r2SCAN run on Ba1 F3 Li1 in Pm-3m, cubic finished: centre of the filled Ba p states = -8.58 eV, height of the F p band's lower edge above the Ba p band's upper edge = 5.24 eV
r2SCAN run on Ba1 F6 Zr1 in Fm-3m, cubic finished: centre of the filled Ba p states = -7.90 eV
r2SCAN run on Ba1 Be1 F4 in I41/a, tetragonal finished: centre of the filled Ba p states = -8.35 eV, height of the F p band's lower edge above the Ba p band's upper edge = 4.06 eV